Calculated properties

Li3AuBr4 [I4/mmm] | GGA-PBE | crystallographic density D_x: 4.925 g/cc | mean nearest-neighbor separation: 2.740 Å | cell parameter a: 5.470 Å | lattice parameter c: 12.11 Å | average distance from the Br site to the atoms in its nearest-neighbour shell: 2.794 Å
Sn3SSe5 [P3m1] | PBE+D3(BJ) | crystallographic density D_x: 5.765 g/cc | mean nearest-neighbor separation: 2.702 Å | cell parameter a: 3.812 Å | lattice parameter c: 17.93 Å | mean distance between the tin site and the 6 closest atoms: 2.707 Å